First-principles data

Within DFT-HSE06, an interstitial H atom near the interface of In0.5Ga0.5P strained in-plane to GaAs(001) (4.2 Å from interface 1 on the GaAs side, q = +1: bonded to 1 As and 1 Ga, q = -1: bonded to 1 Ga) (remark: one site in one model; this method missed its lab check) is found to have a 75As isotropic hyperfine interaction at the main spin-bearing atom, charge state 0 of 328.3 MHz.
a near-interface H_i at the In0.5Ga0.5As(110)/Al2O3 interface (8.0 Å into the In0.5Ga0.5As from interface 2, the lower (110) face of In0.5Ga0.5As against Al2O3, bonded to 1 As at charge +1, bonded to 1 Ga at charge -1) was studied in DFT-HSE06 (remark: one site in one model; this method missed its lab check), where its 75As isotropic hyperfine interaction at the main spin-bearing atom, charge state 0 equals 393.3 MHz.